Calculated properties

Within r2SCAN meta-GGA, Bi5Ir2O12 (space group #12) is found to have an elastic constant (C44) of 42.3 GPa, an elastic constant (C55) of 39.2 GPa, an elastic constant (C66) of 48.7 GPa, an elastic constant (C15) of 21.8 GPa, an elastic constant (C25) of -1.4 GPa and an elastic constant (C35) of -3.7 GPa. Within r2SCAN meta-GGA, La2Pd3Zn4Al (space group #115) is found to have an elastic constant (C11) of 111 GPa, an elastic constant (C12) of 71.9 GPa, an elastic constant (C13) of 88.6 GPa, an elastic constant (C33) of 122 GPa, an elastic constant (C44) of 29.6 GPa and an elastic constant (C66) of 12.8 GPa. Within r2SCAN meta-GGA, Ni4IrCu (space group C2/m) is found to have an elastic constant (C46) of -34.4 GPa. Within r2SCAN meta-GGA, Pd2As2O7 (space group #12) is found to have an elastic constant (C46) of 34.6 GPa.